Calculated properties

Be5CdTe6 (space group P31m, trigonal) by PBEsol+D3(BJ)+U+SOC => mh* (harmonic average over directions) 0.289 m0